DFT results

PET-OMat-S (machine-learned potential) run on Pb2SnSTe2 (No. 44) finished: volume = 31.9 Å³ per atom